Compound  Symmetry  System  Method  Remark  Result
Al2O3 (amorphous, bare surface)  -  surface O atom (bonded to 2 Al, and to W of the adsorbate; 0.1 Å below the adsorbate-free surface's top heavy atom) beside reacted WF6 (split into F5W (on Al and O) and F (on Al)), areal coverage of 0.90 per square nanometer  HSE06 ΔSCF on r2SCAN+rVV10 geometries  its lab check passed, but had no case like this; one small patch, and a learned potential made the glass; other products may be lower  BE(O 1s) relative to E_vac of the surface prior to adsorption (single-line experimental calibration) 538.06 eV; O 1s binding energy shift relative to the substrate peak 1.23 eV
BP  F-43m  in shear on (111) along [-1-12], other stresses relaxed  r2SCAN meta-GGA  -  stored elastic energy under 1.4% shear deformation 1.1 meV/atom; stored elastic energy under 3.5% shear deformation 7.2 meV/atom; stored elastic energy under 7% shear deformation 29.5 meV/atom; stored elastic energy under 10.5% shear deformation 67.4 meV/atom; stored elastic energy under 14% shear deformation 121.4 meV/atom; stored elastic energy under 17.5% shear deformation 191.2 meV/atom
β-Si3N4(0001) surface with 6.0 Cl atoms and 6.0 NH groups per nm²  -  etch step (*N)SiCl3 + HF(g) → *NH + SiCl3F(g) (HF breaking the last Si-N back bond; once the site has reacted with 2 HCl), cell area 1.50 nm²  r2SCAN+rVV10  includes the strain of a crowded layer  r(N–H) (newly formed bond, product) 1.01 Å
the reaction Al(C2H5)3* → Al(C2H5)2* + C2H5* on Al-terminated γ-TiAl(110) precovered with 2.9 CH3CH(CH3)O per nm²  -  1.37 nm² cell  optB88-vdW//rev-vdW-DF2  the same calculation in rev-vdW-DF2 missed its lab check on clean surfaces' barriers; the saddle has no imaginary mode on a rigid slab; it binds differently on the clean surface  transition-state destabilisation relative to the clean surface, both energies referenced to the gas (positive = less stable) 0.04 eV